Computed values

## TaSrN$_{2}$ [R$\bar{3}$m]
PBEsol results
mean atomic volume: 12.9 Å³/atom

## ordered Cs$_{1.5}$Rb$_{0.5}$PdTe$_{0.5}$Se$_{1.5}$ [P1]
r²SCAN results
harmonic average of the effective mass of holes over crystal directions: 1.343 m_e
largest normal-mode wavenumber at the simulation cell's Brillouin-zone center: 217.6 1/cm
Cs$_{3}$RbPd$_{2}$Te$_{4}$–Cs$_{3}$RbPd$_{2}$Se$_{4}$ mixing energy (C2 endmembers as reference): 8.776 meV atom⁻¹

## Tl$_{2}$H$_{2}$I$_{3}$Br [Fmm2], +0.5% biaxial strain in the (001) plane
HSE06 results
maximum first-shell bond length around hydrogen: 1.903 Å

## ordered K$_{0.5}$Na$_{0.5}$H$_{2}$N [Pm]
PET-OMAD-S (machine-learned potential) results
largest normal-mode wavenumber at the simulation cell's Brillouin-zone center: 3374 1/cm

## IrBaGe [P4/nmm], -1.5% biaxial strain in the (001) plane
HSE06 results
calculated E$_{g}$: 0.00 eV

## Ba2PdSe [R-3m]
GLLB-SC results
remark: doubtful
m$_{e}$*: 0.37 m_e

## Mg6Au2Pd [P-3m1]
rMS-RPBEl results
mean atomic volume: 18.7 Å³/atom

## In$_{3}$Ta [I4/mmm]
SCAN results
DOS near E$_{F}$ (about ±0.2 eV): 0.236 states/eV per atom
Fermi-surface average of v$_{F}$: 3.869 10⁵ m/s